Simulation summary

r2SCAN+D4 run on In2AlGaP4 (No. 8), (010) surface plane, 10.1-Å-thick slab finished: valence band maximum below the vacuum level = 5.58 eV
HSE06@PBE run on GeZrO4 (No. 65), (010) surface plane, 6.7-Å-thick slab finished: valence band maximum below the vacuum level = 8.78 eV
r²SCAN run on TiSiO4 (titanium orthosilicate) (No. 31), (100) surface plane, 8.5-Å-thick slab finished: valence band maximum below the vacuum level = 6.56 eV
LDA run on Cd3S2Se (No. 156), (11-20) surface plane, 6.4-Å-thick slab finished: valence band maximum below the vacuum level = 5.96 eV
PW91 run on rock-salt calcium sulphide (No. 225), (001) surface plane, 14.1-Å-thick slab finished: valence band maximum below the vacuum level = 4.91 eV
r²SCAN run on HInO2 (Pmn21), (100) surface, 9.9 Å film finished: valence band maximum below the vacuum level = 6.78 eV
r2SCAN+D4 run on Bi2InSbS2Te4 (No. 6), isolated sheet, 1-layer (remark: doubtful) finished: valence band maximum below the vacuum level = 5.35 eV
PW91 run on O3-NaCoO2 (R-3m), (11-20) surface, 8.8 Å film finished: valence band maximum below the vacuum level = 3.40 eV
HSE06@PBE run on GaAlO3 (R-3), (10-11) surface, 8.1 Å film finished: valence band maximum below the vacuum level = 8.62 eV
PBE run on SnPtS4, isolated sheet finished: valence band maximum below the vacuum level = 6.14 eV
vdW-DF2 run on 2H-gallium monosulfide, isolated sheet, 2 ML finished: valence band maximum below the vacuum level = 6.25 eV [experimental value: GaS (P63/mmc): ionisation energy 6.5 eV]
PBE+D3(BJ) run on SnPtSe4 (No. 10), isolated sheet, 2 ML finished: valence band maximum below the vacuum level = 5.29 eV
HSE06@PBE run on WSSe (No. 160), isolated sheet, 2 ML (remark: doubtful) finished: valence band maximum below the vacuum level = 4.53 eV
PBE run on GeSb2Se2Te2, neutral Ge vacancy in a sheet, 28-atom cell (remark: doubtful) finished: valence band maximum below the vacuum level = 5.69 eV
r2SCAN+rVV10 run on SnGeSe2 (No. 26), isolated sheet, 3 ML (remark: doubtful) finished: valence band maximum below the vacuum level = 4.99 eV
r2SCAN+rVV10 run on BiSbTe3 (No. 160), isolated sheet, 3 ML (remark: doubtful) finished: valence band maximum below the vacuum level = 4.73 eV
HSE06@PBE run on monoclinic dilithium carbonate, (001) surface plane, 8.7-Å-thick slab finished: valence band maximum below the vacuum level = 7.49 eV
PBEsol run on GaP (gallium(III) phosphide), (110) surface slab, approximately 12 Å thick, with Sb on the outermost P sites finished: valence band maximum below the vacuum level = 4.16 eV
HSE06@PBE run on antifluorite dimagnesium germanide, (111) surface plane, 7.4-Å-thick slab finished: valence band maximum below the vacuum level = 3.64 eV
PBE run on Mg3ZnO4 (No. 12), (010) surface plane, 4.5-Å-thick slab finished: valence band maximum below the vacuum level = 4.33 eV
LDA run on CrCS (Pmn21), (100) surface, 4.3 Å film (remark: doubtful: the cell's symmetry or starting geometry may have kept it from a lower structure) finished: valence band maximum below the vacuum level = 4.49 eV
HSE06 run on CuI (P3m1), sheet, 1 layer finished: valence band maximum below the vacuum level = 5.60 eV [experimental value: CuI (F-43m): ionisation energy 6 eV (photoemission threshold)]
HSE06 run on Sn2S3Se, sheet finished: valence band maximum below the vacuum level = 6.69 eV
LDA run on half-Heusler ScAuSn (F-43m), (110) surface, 4.6 Å film finished: valence band maximum below the vacuum level = 4.19 eV
rSCAN run on 2H-germanium, (0001) surface plane, H-capped slab of thickness 10.1 Å finished: valence band maximum below the vacuum level = 4.59 eV
PBEsol run on wurtzite zinc(II) selenide, (11-20) surface plane, 6.0-Å-thick slab finished: valence band maximum below the vacuum level = 5.92 eV [experimental value: ZnSe (F-43m): ionisation energy 6.7 eV (sum of band gap and electron affinity)]
rev-vdW-DF2 run on AlBN2 (No. 160), (11-20) surface plane, 7.2-Å-thick slab finished: valence band maximum below the vacuum level = 5.03 eV
r²SCAN run on Al4GeO8 (No. 12), (001) surface plane, 15.2-Å-thick slab finished: valence band maximum below the vacuum level = 6.92 eV
HSE06@PBE run on Sb2SSeTe (No. 160), isolated sheet, 3 ML (remark: doubtful) finished: valence band maximum below the vacuum level = 4.91 eV
PBE+D3(BJ) run on Al2TeSe (No. 160), isolated sheet, 1-layer (remark: doubtful) finished: valence band maximum below the vacuum level = 5.17 eV
LAK run on α-PbO2-type SnO2 (Pbcn), (001) surface, 5.3 Å film finished: valence band maximum below the vacuum level = 7.65 eV [experimental value: SnO2 (P42/mnm): ionisation energy 7.9 eV (valence band maximum relative to vacuum)]
TPSS run on Hf4Se3S5, sheet finished: valence band maximum below the vacuum level = 5.92 eV